First-principles data

MgZn2O3 [Imm2, orthorhombic], O self-interstitial by HSE (remark: further charges may be stable) -> (0/−2) transition level above the valence band 3.20 eV, (0/−2) transition level below the conduction band 0.00 eV
Sr2SnS4 [Ama2, orthorhombic], vacancy on the Sr sublattice, site multiplicity 4, Wyckoff letter b, coordinates 0.25, 0.19, 0.46 by r2SCAN+rVV10 with HSE06 band edges (remark: further charges may be stable) -> (+4/+2) transition level above the valence band 0.10 eV, (+4/+2) transition level below the conduction band 3.51 eV, (+2/0) transition level above the valence band 0.58 eV, (+2/0) transition level below the conduction band 3.03 eV, (0/−2) transition level above the valence band 1.20 eV, (0/−2) transition level below the conduction band 2.41 eV
4H-SiC [P63mc], Al on Si's site next to Cl on C's site by HSE -> (+2/+1) double donor level above the valence band 2.18 eV, (+2/+1) double donor level below the conduction band 0.96 eV, (+1/0) donor level above the valence band 2.49 eV, (+1/0) donor level below the conduction band 0.65 eV, (0/−1) acceptor level above the valence band 2.91 eV, (0/−1) acceptor level below the conduction band 0.23 eV
delta-BIBO, substitutional Sn on the Bi site by r2SCAN with HSE06 band edges -> (+1/0) donor level above the valence band 1.94 eV, (+1/0) donor level below the conduction band 3.44 eV, (0/−1) acceptor level above the valence band 2.26 eV, (0/−1) acceptor level below the conduction band 3.12 eV